Computed values

layered alpha-LiAlO2(11-20) surface (d_slab = 5.6 Å) was studied in r²SCAN+D4, where its calculated bandgap equals 4.13 eV.

A free-standing 2D crystal of alpha-SnO in P4/nmm, tetragonal (1 ML) was studied in DFT-LDA, where its valence band maximum below the vacuum level equals 5.46 eV. In the lab, SnO (P4/nmm) shows an ionisation energy of 4.65 eV (film, p-type, measured in air, photoelectron spectroscopy in air).